{"compound": "Sr4SbAsBr2", "space_group": "I-4m2, #119", "method": "r2SCANh", "remark": "doubtful: it includes the strain energy of another functional's geometry", "energy of mixing ΔE_mix (reference states: Sr2SbBr and Sr2AsBr, both in space group I41/amd) [meV per atom]": 7.498}